Calculated properties

Mg6CdZnS8 (space group P4/mmm) / BLYP / calculated bandgap energy: 0.19 eV
Hg2Cd2Se3Te (space group P-4m2) / WC / calculated bandgap energy: 0.00 eV
Sr2ZnAl6 (space group C2/m), on the lattice of Ca2ZnAl6 / PBEsol / calculated bandgap energy: 0.00 eV
CdInAlTe4 (space group I-4) / HSE06 / calculated bandgap energy: 1.97 eV